DFT results

We ran RPBE at r2SCAN's lattice on the Mg–Si complex (Mg_Hf–Si_Hf) in HfO2 [Pca21] (charge -2, C1 symmetry, local vibrational mode: the 2nd highest of 2, mainly a stretch of O-Si) (remark: its lab check passed, but had no case like this; the structure may be metastable in r2SCAN; may lie within the host's longitudinal optical band) and found that its harmonic wavenumber is 803 cm-1.